Calculated properties

When AlW6Ti in R-3m is calculated with r2SCAN meta-GGA, the mean atomic volume is 15.7 Å³ per atom.